Task: estimate the HSE06+D3(BJ) result for TiHfTaSe6 (Cm).
Answer: density of states within about 0.2 eV of the Fermi energy 0.287 states/eV per atom

Task: estimate the r2SCAN meta-GGA result for a (10-10)-oriented surface of Fe2Co3Ge (P-3m1) (thickness t = 13.8 Å).
Answer: density of states within about 0.2 eV of the Fermi energy 0.370 states/eV per atom, electron spin polarization in an energy window around E_F -16.21 % and largest on-site spin moment 3.091 Bohr magnetons

Q: What does DFT (PBEsol) give for the (010) surface of YNiGa (Pnma) (6.4 Å film)?
A: The density of states within about 0.2 eV of the Fermi energy is 0.912 states/eV per atom.

Task: estimate the HISS result for the (110) surface of TiNb (I4/mmm) (14.7 Å film).
Answer: density of states within about 0.2 eV of the Fermi energy 1.169 states/eV per atom

Task: estimate the TASK result for a (0001) film of Ir (about 13 Å thick, with Pt for the outermost Ir).
Answer: density of states within about 0.2 eV of the Fermi energy 1.153 states/eV per atom

Q: What does DFT (PBEsol) give for the (100) surface of CuInSn (P4/nmm) (11.2 Å film) (remark: doubtful)?
A: The density of states within about 0.2 eV of the Fermi energy is 0.440 states/eV per atom.

Task: estimate the AM05 result for a (1 1 0)-oriented surface of aluminum (I4/mmm) (thickness t = 16.0 Å) (remark: doubtful).
Answer: density of states within about 0.2 eV of the Fermi energy 0.411 states/eV per atom

Q: What does r2SCAN meta-GGA give for a (1 1 0)-oriented surface of CoPt4Pd (P4/mmm) (thickness t = 7.7 Å)?
A: The density of states within about 0.2 eV of the Fermi energy is 1.049 states/eV per atom, the electron spin polarization in an energy window around E_F is -21.03 % and the largest on-site spin moment is 2.294 Bohr magnetons.

Q: What does HSE06 hybrid DFT give for a (11-20)-oriented surface of tantalum arsenide (P6_3/mmc) (thickness t = 10.0 Å)?
A: The density of states within about 0.2 eV of the Fermi energy is 0.294 states/eV per atom.

Q: What does DFT (PBEsol) give for the (10-10) surface of La3Bi2Se (P-3m1) (11.7 Å film)?
A: The density of states within about 0.2 eV of the Fermi energy is 0.733 states/eV per atom.

Task: estimate the HSE12s result for a (0 0 1)-oriented surface of Hf2Mo2C3 (C2/m) (thickness t = 15.6 Å).
Answer: density of states within about 0.2 eV of the Fermi energy 0.351 states/eV per atom

Task: estimate the DFT-LDA result for a (0 1 0)-oriented surface of LiVTiSe4 (Cm) (thickness t = 5.2 Å).
Answer: density of states within about 0.2 eV of the Fermi energy 0.378 states/eV per atom, electron spin polarization in an energy window around E_F 30.74 % and largest on-site spin moment 1.244 Bohr magnetons

Task: estimate the r2SCAN+SOC result for V2MoB4 (Immm).
Answer: density of states within about 0.2 eV of the Fermi energy 0.377 states/eV per atom

Task: estimate the r2SCAN+rVV10 result for a (1 1 0)-oriented surface of Ta2AuAl (P4/mmm) (thickness t = 4.0 Å).
Answer: density of states within about 0.2 eV of the Fermi energy 0.652 states/eV per atom

Task: estimate the r2SCAN meta-GGA result for Y2PtIn (P4/mmm).
Answer: density of states within about 0.2 eV of the Fermi energy 0.557 states/eV per atom and mean Fermi velocity ⟨v_F⟩ 5.365 10⁵ m/s

Task: estimate the HSE06 hybrid DFT result for a thin film exposing the (10-10) face of Co2Ni2Cu (ca. 8 Å thick, in the ordered crystal's own setting, outermost Ni sites occupied by Pt).
Answer: density of states within about 0.2 eV of the Fermi energy 0.237 states/eV per atom, electron spin polarization in an energy window around E_F -7.84 % and largest on-site spin moment 2.248 Bohr magnetons